formula  symmetry  case  method  remark  result
interstitial Ir in a-SiOₓ with stoichiometry parameter x = 1.5  -  charge state +1, E_F at midgap, averaged over the lowest-energy site of each cell  DD-PBE0 on r2SCAN geometries  not checked against measurements; the glass is a bond-switching model; the glass settled further in some cells  solution energy with a gas-phase Ir atom as reference -4.56 eV
ruthenium monosilicide (RuSi)  Pm-3m, #221  under (001)[100] shear, all other stress components relaxed  r²SCAN  past the first instability in r2SCAN  minimum Ru–Si distance at maximum stress among atoms that are neighbors in the unstrained crystal 2.36 angstrom; largest separation of initially neighbouring ruthenium and silicon atoms at the highest stress reached 2.87 angstrom; shortest Ru–Ru bond length at peak stress among bonds present in the unstrained crystal 2.94 angstrom; d_max(Ru–Ru) at peak stress over the neighbour pairs of the undeformed lattice 3.21 angstrom; shortest Si–Si bond length at peak stress among bonds present in the unstrained crystal 2.94 angstrom; d_max(Si–Si) at peak stress over the neighbour pairs of the undeformed lattice 3.21 angstrom
polar Pca2_1 ZrO2(001) slab between the (110) faces of two tungsten electrodes shorted together  -  8 cation planes thick, bcc W strained to fit the film, abrupt single-domain model, polarization counted from cubic fluorite, with 1/2 H added for each outermost cation at its top interface, polarized away from the top interface, planes counted from the interface that the polarization points away from  r2SCAN+rVV10  not checked against measurements  electronic density of states D(E_F) in cation layer 1 0.083 per eV per cation; electronic density of states D(E_F) in cation layer 2 0.0046 per eV per cation; electronic density of states D(E_F) in cation layer 3 0.00022 per eV per cation; electronic density of states D(E_F) in cation layer 4 2e-05 per eV per cation; electronic density of states D(E_F) in cation layer 5 5e-05 per eV per cation; electronic density of states D(E_F) in cation layer 6 0.00060 per eV per cation
Na at the Σ5 (210)[001] symmetric tilt grain boundary in bcc Mo  -  one solute atom per 0.89 nm²  PBEsol  only its sign in r2SCAN was checked against measurements  effect of solute on work of separation, per solute atom, Rice-Wang (positive = cohesion-enhancing, negative = embrittling), ground-state solute site on either fracture surface -3.61 eV
monoclinic HfO2  P21/c  Ca on Hf's site next to interstitial F, net spin 1 μB at charge -2 and 0 μB at charge -3, in a metastable form at charge -2  DD-r2SCAN  one charge is never the lowest (negative U); such values missed their lab check  0 K emission peak width (FWHM) for capture of a CBM electron by the -2 charge state 0.63 eV
solid In2(C4H11OSi)2(CH2SiMe3)4 (C4H11OSi has SMILES C[Si](C)(C)C[O-], CH2SiMe3 has SMILES C[Si](C)(C)[CH2-])  -  molecular crystal, space group P-1, 2 formula units per primitive cell, hypothetical packing copied from the Ga analogue  rev-vdW-DF2  -  density 1.307 g/cm3; lowest optical phonon frequency at Γ 25 cm⁻¹
InAl3As4  P-43m, #215  Co_Al center, ordered phase of the alloy  HSE06  less sure for a partly filled d or f shell; this method missed its lab check  charge-state transition level (0/1−) referenced to the VBM 0.26 eV; charge-state transition level (0/1−) under the CBM 1.89 eV
gas-phase reaction Ti(C5Me5)(OMe)3 → Ti(OMe)3 + C5Me5  -  -  a collision-limit estimate on ωB97M(2)//PBE0-D3(BJ)  not checked against measurements  log10 of the upper limit to the high-pressure-limit rate constant (s⁻¹) at 200 °C -12.7; log10 of the upper limit to the high-pressure-limit rate constant (s⁻¹) at 300 °C -6.8; log10 of the upper limit to the high-pressure-limit rate constant (s⁻¹) at 400 °C -2.7
zinc-blende gallium arsenide  F-43m, #216  W_i center, charge +2, spin 1, about C3v symmetry, nucleus: W with 4 Ga at 2.56 to 2.69 Å and 6 As at 2.78 to 2.85 Å, part of the defect and with the most spin  r2SCAN on HSE06 geometries  transition-metal guests' couplings missed their lab check; the orbital term is left out, and may be large; the isotropic part lacks core polarization; in a test radical the isotropic part was over 25% off the all-electron value  anisotropic ¹⁸³W hyperfine coupling constant b (A∥ = a + 2b) -7.43 MHz
dissociation of adsorbed H2O into adsorbed OH and H on Cl-precovered Ru(0001) (6.9 Cl atoms per nm²)  -  in-plane cell area 1.02 nm²  r2SCAN+rVV10//rev-vdW-DF2  the same calculation in rev-vdW-DF2 missed its lab check on clean surfaces' barriers  activation energy (E_a) relative to the adsorbed reactant state 1.40 eV; reverse barrier referenced to the products adsorbed separately 0.78 eV; transition-state energy referenced to the vapour-phase reactant 0.52 eV; E_TS(covered) − E_TS(clean), both relative to the gas phase 0.40 eV
zinc-blende gallium phosphide  -  Pt_Ga center, spin magnetic moments of 2 and 3 μB in charge states +1 and 0, respectively  r²SCAN  the spin is unsure; such energies were too low in their lab check  vertical transition energy for radiative electron capture, initial charge state +1 1.54 eV; vertical photoionisation energy for electron release from charge state 0 1.74 eV; classical (Franck-Condon) emission energy for radiative hole capture at charge 0 0.11 eV; vertical excitation energy from the VBM to the defect level, initial charge state +1 0.30 eV
amorphous SiO2 bearing 2.1 trimethylsiloxy (OSiMe3) groups and 2.1 OH per nm²  -  O atom (in C5H10O2; bonded to H and C; donating an H bond to O) of reacted tBuCOOH (turned into C6H13O2 (with CH3 from the slab, on Si)), 0.69 nm⁻² coverage  PBEsol ΔSCF on r2SCAN+rVV10 geometries  its lab check passed, but had no case like this; one small patch, and a learned potential made the glass; the surface is metastable, as it has a lower form; other products may be lower  binding energy E_b of the oxygen 1s level with respect to the vacuum level of the surface without adsorbates (calibrated to one measured line) 537.09 eV; O 1s binding energy shift relative to the substrate peak -0.46 eV